1. Pd$_{4}$P in I4$_{1}$/a, tetragonal: MACE-MPA-0 (machine-learned potential) shear modulus (Hill average) 35.58 GPa, Young's modulus (Hill average) 98.60 GPa, elastic constant C11 212.2 GPa, elastic constant C12 94.44 GPa, elastic constant C13 114.4 GPa, elastic constant C33 225.6 GPa; vs experiment: Pd4P (amorphous): shear modulus 28.2 GPa, Young's modulus 80.5 GPa
2. TaTi$_{5}$ in P6/mmm, hexagonal: EAM (force field) shear modulus (Hill average) 32.30 GPa, Young's modulus (Hill average) 88.58 GPa, elastic constant C11 184.8 GPa, elastic constant C12 108.0 GPa, elastic constant C13 53.83 GPa, elastic constant C33 232.0 GPa
3. CaNiAsN in P4/nmm, tetragonal: MACE-MPA-0 (machine-learned potential) shear modulus (Hill average) 48.21 GPa, Young's modulus (Hill average) 126.0 GPa, elastic constant C11 160.2 GPa, elastic constant C12 47.20 GPa, elastic constant C13 92.82 GPa, elastic constant C33 241.8 GPa
4. Hf$_{3}$Co$_{2}$Cu in P4/mmm, tetragonal: PET-OMat-S (machine-learned potential) shear modulus (Hill average) 41.76 GPa, Young's modulus (Hill average) 113.9 GPa, elastic constant C11 186.0 GPa, elastic constant C12 125.3 GPa, elastic constant C13 110.7 GPa, elastic constant C33 186.0 GPa
5. Mg$_{2}$NiPdO$_{6}$ in R3, rhombohedral: r²SCAN shear modulus (Hill average) 90.21 GPa, Young's modulus (Hill average) 232.0 GPa, energy of mixing from MgNiO3 and MgPdO3 in the R-3 structure 7.613 meV/atom, Poisson's ratio (Hill average) 0.286, longitudinal speed of sound in a polycrystal 7.606 km/s, transverse speed of sound in a polycrystal 4.163 km/s
6. HfTa$_{2}$Co$_{4}$Ge$_{2}$Si$_{2}$ in Immm, orthorhombic: PET-OMat-S (machine-learned potential) shear modulus (Hill average) 106.8 GPa, Young's modulus (Hill average) 270.9 GPa, highest zone-centre vibration of the computed cell 430.4 cm⁻¹, energy of mixing from Ta3Co4Ge2Si2 and Hf3Co4Ge2Si2 in the Immm structure -27.76 meV/atom, Poisson's ratio (Hill average) 0.268, longitudinal speed of sound in a polycrystal 5.599 km/s
7. YZrGe in P4/nmm, tetragonal: PET-MAD-S 1.6 (machine-learned potential) shear modulus (Hill average) 44.30 GPa, Young's modulus (Hill average) 111.4 GPa, elastic constant C11 122.9 GPa, elastic constant C12 67.20 GPa, elastic constant C13 42.16 GPa, elastic constant C33 139.3 GPa
8. Cd$_{2}$Sn$_{2}$PAs$_{3}$ in C2, monoclinic: BEEF-vdW shear modulus (Hill average) 22.43 GPa, Young's modulus (Hill average) 57.95 GPa, Poisson's ratio (Hill average) 0.292, longitudinal speed of sound in a polycrystal 3.868 km/s, transverse speed of sound in a polycrystal 2.097 km/s, elastic Debye temperature 226.2 K
9. Nb$_{3}$GaC in Cmcm, orthorhombic: PET-OMat-S (machine-learned potential) shear modulus (Hill average) 90.31 GPa, Young's modulus (Hill average) 232.2 GPa, Poisson's ratio (Hill average) 0.286, longitudinal speed of sound in a polycrystal 6.170 km/s, transverse speed of sound in a polycrystal 3.380 km/s, elastic Debye temperature 453.5 K
10. TaRu3Al2 in P4/mmm: PET-MAD-S 1.6 (machine-learned potential) shear modulus (Hill average) 119.3 GPa, Young's modulus (Hill average) 300.5 GPa, elastic constant C11 388.7 GPa, elastic constant C12 132.6 GPa, elastic constant C13 106.4 GPa, elastic constant C33 400.4 GPa
11. Pd$_{3}$Au$_{2}$AgSn$_{6}$ in C2/m, monoclinic: PET-OMat-S (machine-learned potential) shear modulus (Hill average) 13.17 GPa, Young's modulus (Hill average) 37.33 GPa, Poisson's ratio (Hill average) 0.417, longitudinal speed of sound in a polycrystal 3.113 km/s, transverse speed of sound in a polycrystal 1.176 km/s, elastic Debye temperature 141.2 K
12. IrNi$_{2}$AgO$_{6}$ in R3, rhombohedral: PBEsol (remark: doubtful) shear modulus (Hill average) 36.18 GPa, Young's modulus (Hill average) 100.9 GPa, elastic constant C11 267.0 GPa, elastic constant C12 149.8 GPa, elastic constant C13 117.7 GPa, elastic constant C33 178.3 GPa
13. Ta$_{8}$Pt in Fmmm, orthorhombic: PET-MAD-S 1.6 (machine-learned potential) shear modulus (Hill average) 59.47 GPa, Young's modulus (Hill average) 159.3 GPa, Poisson's ratio (Hill average) 0.340, longitudinal speed of sound in a polycrystal 3.772 km/s, transverse speed of sound in a polycrystal 1.859 km/s, elastic Debye temperature 238.8 K
14. Ba$_{4}$As in Pm$\bar{3}$m, cubic: PET-OMat-S (machine-learned potential) shear modulus (Hill average) 6.22 GPa, Young's modulus (Hill average) 16.39 GPa, elastic constant C11 31.32 GPa, elastic constant C12 6.73 GPa, elastic constant C44 3.80 GPa, Poisson's ratio (Hill average) 0.317
15. Nb$_{2}$CuC MAX phase: PET-OMat-S (machine-learned potential) shear modulus (Hill average) 63.07 GPa, Young's modulus (Hill average) 167.2 GPa, elastic constant C11 260.7 GPa, elastic constant C12 108.5 GPa, elastic constant C13 117.2 GPa, elastic constant C33 233.2 GPa
16. Zn6TeSe5 in C2: SevenNet-l3i5 (machine-learned potential) shear modulus (Hill average) 25.00 GPa, Young's modulus (Hill average) 65.93 GPa, highest zone-centre vibration of the computed cell 211.1 cm⁻¹, energy of mixing from ZnTe and ZnSe in the P6422 structure 8.053 meV/atom, Poisson's ratio (Hill average) 0.319, longitudinal speed of sound in a polycrystal 4.073 km/s
17. AlGa$_{5}$Te$_{6}$ in Cm, monoclinic: rVV10 (remark: doubtful: it relaxed to a cell whose proportions differ from the given one's by over 8%) shear modulus (Hill average) 14.85 GPa, Young's modulus (Hill average) 37.44 GPa, highest zone-centre vibration of the computed cell 351.6 cm⁻¹, energy of mixing from GaTe and AlTe in the R-3m structure -3.964 meV/atom, Poisson's ratio (Hill average) 0.260
18. Ba$_{4}$GaTaO$_{8}$ in Cmmm, orthorhombic: MACE-MPA-0 (machine-learned potential) shear modulus (Hill average) 45.76 GPa, Young's modulus (Hill average) 118.2 GPa, Poisson's ratio (Hill average) 0.291
19. ZrPbO$_{4}$ in I4$_{1}$md, tetragonal: MACE-MPA-0+D3(BJ) (machine-learned potential) shear modulus (Hill average) 60.98 GPa, Young's modulus (Hill average) 161.8 GPa, elastic constant C11 312.4 GPa, elastic constant C12 6.94 GPa, elastic constant C13 124.9 GPa, elastic constant C33 281.7 GPa
20. Sc$_{12}$SbAsSe$_{10}$ in C2/m, monoclinic: PET-OMat-S (machine-learned potential) shear modulus (Hill average) 35.27 GPa, Young's modulus (Hill average) 91.58 GPa, highest zone-centre vibration of the computed cell 259.8 cm⁻¹, energy of mixing from Sc6AsSe5 and Sc6SbSe5 in the C2/m structure 1.235 meV/atom, Poisson's ratio (Hill average) 0.298, longitudinal speed of sound in a polycrystal 4.947 km/s
21. Co$_{5}$Pt$_{2}$Ni in R3m, rhombohedral: EAM (force field) shear modulus (Hill average) 58.51 GPa, Young's modulus (Hill average) 158.9 GPa, elastic constant C11 275.4 GPa, elastic constant C12 146.2 GPa, elastic constant C13 132.8 GPa, elastic constant C33 300.0 GPa
22. Cs$_{2}$PbSn$_{2}$Te$_{4}$ in C2/m, monoclinic: SevenNet-l3i5 (machine-learned potential) shear modulus (Hill average) 6.51 GPa, Young's modulus (Hill average) 17.20 GPa, Poisson's ratio (Hill average) 0.322, longitudinal speed of sound in a polycrystal 2.147 km/s, transverse speed of sound in a polycrystal 1.101 km/s, elastic Debye temperature 105.7 K
23. Sc$_{5}$GeSe$_{3}$S$_{2}$ in Cm, monoclinic: PET-OMAD-S (machine-learned potential) shear modulus (Hill average) 46.59 GPa, Young's modulus (Hill average) 114.8 GPa, highest zone-centre vibration of the computed cell 294.4 cm⁻¹, energy of mixing from Sc5GeSe5 and Sc5GeS5 in the C2/m structure 4.918 meV/atom, Poisson's ratio (Hill average) 0.232, longitudinal speed of sound in a polycrystal 5.498 km/s
24. Co3CuNi4 in P2/m: EAM (force field) shear modulus (Hill average) 74.96 GPa, Young's modulus (Hill average) 196.7 GPa, highest zone-centre vibration of the computed cell 314.3 cm⁻¹, energy of mixing from Co3Ni5 and Co3Cu5 in the P2/m structure 4.846 meV/atom, Poisson's ratio (Hill average) 0.312, longitudinal speed of sound in a polycrystal 5.553 km/s